DFT results

intermetallic La₄RuCd (#216) (r2SCAN-optimized geometry) was studied in r2SCAN with spin–orbit coupling, where its product ρλ of resistivity and mean free path (constant mean free path) equals 41.4 ×10⁻¹⁶ Ω m². the gas-phase reaction Zr(OMe)3(OEt) → ZrH(OMe)3 + MeCHO was studied in r2SCAN-D4//ωB97M-V (remark: not checked against measurements; the saddle lies below the separated products), where its activation enthalpy at 298 K (one step) equals 194.2 kJ/mol.